We ran HSE on orthorhombic Pb2SeTe (Imma, orthorhombic) (remark: doubtful: it includes the strain energy of another functional's geometry) and found that its energy relative to the R-3m order is 13.16 meV/atom.

When orthorhombic SrCaF4 (Imma, orthorhombic) is calculated with LDA, the energy relative to the R-3m order is 0.431 meV/atom.

When tetragonal MgZnSe2 (P4/mmm, tetragonal) is calculated with PET-OMat-S (machine-learned potential), the energy relative to the R-3m order is -13.43 meV/atom.

We ran GGA-PBE on orthorhombic PdNi (Imma, orthorhombic) (remark: doubtful: it includes the strain energy of another functional's geometry) and found that its energy relative to the R-3m order is -9.904 meV/atom.

We ran LDA on orthorhombic CaMgS2 (Imma, orthorhombic) (remark: doubtful: it includes the strain energy of another functional's geometry) and found that its energy relative to the R-3m order is 21.03 meV/atom.

When tetragonal RhCo (P4/mmm, tetragonal) is calculated with GGA-PBEsol (remark: doubtful: it includes the strain energy of another functional's geometry), the energy relative to the R-3m order is 2.609 meV/atom.

We ran rigid-ion Morse (force field) on BaSrO2 (Imma) (P-1 order) and found that its energy relative to the R-3m order is 14.90 meV/atom.

When orthorhombic PtAu (Imma, orthorhombic) is calculated with PET-OMAD-S (machine-learned potential), the energy relative to the R-3m order is 19.89 meV/atom.

We ran PET-OMat-S (machine-learned potential) on Sn2SSe (Fd-3m) and found that its energy relative to the R-3m order is 0.000 meV/atom.

We ran rVV10 on tetragonal TaNbC2 (P4/mmm, tetragonal) (remark: doubtful: it includes the strain energy of another functional's geometry) and found that its energy relative to the R-3m order is 5.207 meV/atom.

We ran rSCAN on cubic PtPd (Fd-3m, cubic) (remark: doubtful: it includes the strain energy of another functional's geometry) and found that its energy relative to the R-3m order is 1.572 meV/atom.

When tetragonal TiVC2 (P4/mmm, tetragonal) is calculated with GGA-PBEsol (remark: doubtful: it includes the strain energy of another functional's geometry), the energy relative to the R-3m order is 25.03 meV/atom.